Simulation summary

LiTaO2 (No. 160) | LDA | average volume per atom 9.3 Å³/atom